DFT results

Crystal	Symmetry	System	Method	Remark	Result
erbium silver germanide (ErAgGe)	P-62m	electrons as charge carriers	r²SCAN+SOC	The undoped crystal's own electrons and holes change the coefficient by 10 μV/K or more up to 10²⁰ per cm³ at 300 K, up to 10²¹ at 600 K and up to 10²¹ at 900 K, and the second set's often at heavier doping and lower temperature too. Those values hang on the overlap, and on giving electrons and holes the same relaxation time. r2SCAN can close a real gap. In the DFT code and without spin-orbit coupling, HSE06 gives these bands no gap	thermopower S with 1e+18 carriers/cm³ at 900 K -8 μV K⁻¹; thermopower S with 1e+19 carriers/cm³ at 900 K -8 μV K⁻¹; thermopower S with 1e+20 carriers/cm³ at 900 K -14 μV K⁻¹; thermopower S with 1e+21 carriers/cm³ at 900 K -37 μV K⁻¹
zinc succinate	C2/c	valence-band holes	r²SCAN+SOC	The holes are so heavy that they may hop rather than move in bands, which the calculation assumes	thermopower S with 1e+18 carriers/cm³ at 300 K 807 μV K⁻¹; thermopower S with 1e+19 carriers/cm³ at 300 K 609 μV K⁻¹; thermopower S with 1e+20 carriers/cm³ at 300 K 411 μV K⁻¹; thermopower S with 1e+21 carriers/cm³ at 300 K 220 μV K⁻¹
strontium zinc bismuth phosphide (Sr2ZnBiP)	P2_1/m	300 K	r²SCAN+rVV10	-	median phonon group velocity (heat-carrying modes, κ_max direction) 1.5 km s⁻¹; median relaxation time τ of the heat carriers in the direction of maximum thermal conductivity 13 ps
CuCo2O4	Imma	at 600 K	r²SCAN+U	-	median free path of the heat carriers 65 nm; median speed of heat-carrying phonons 3.8 km s⁻¹; median phonon scattering time for heat-carrying modes 16 ps
wurtzite gallium(III) arsenide	-	-	DFT-r2SCAN	-	Fröhlich effective mass for holes 0.39 m_e; electron Fröhlich mass 0.054 m_e
KNaGeO3	Pna21	holes	r²SCAN+SOC	The holes are so heavy that they may hop rather than move in bands, which the calculation assumes	thermopower S with 1e+18 carriers/cm³ at 900 K 839 μV K⁻¹; thermopower S with 1e+19 carriers/cm³ at 900 K 641 μV K⁻¹; thermopower S with 1e+20 carriers/cm³ at 900 K 442 μV K⁻¹; thermopower S with 1e+21 carriers/cm³ at 900 K 242 μV K⁻¹
sodium copper phosphide (Na2CuP)	Cmcm	-	DFT-r2SCAN	-	position of the strongest infrared absorption band 311 cm⁻¹; absolute infrared intensity of the most intense band 266 km/mol; total IR intensity 932 km/mol; highest infrared-active longitudinal optical mode frequency 396 cm⁻¹
rubidium mercury tin telluride (Rb2HgSnTe4)	I-42m	electrons as charge carriers	r²SCAN+SOC	The undoped crystal's own electrons and holes change the coefficient by 10 μV/K or more up to 10¹⁸ per cm³ at 900 K, and the second set's often at heavier doping and lower temperature too. Those values hang on the gap, and on giving electrons and holes the same relaxation time. r2SCAN usually makes a gap too narrow. HSE06 gives these bands a gap of 1.00 eV	peak relaxation-time-normalized power factor at 300 K with S at least 100 μV K⁻¹ in absolute value 2.2 ×10¹⁰ W/(m K² s); peak relaxation-time-normalized power factor at 600 K with S at least 100 μV K⁻¹ in absolute value 6.0 ×10¹⁰ W/(m K² s); peak relaxation-time-normalized power factor at 900 K with S at least 100 μV K⁻¹ in absolute value 24 ×10¹⁰ W/(m K² s)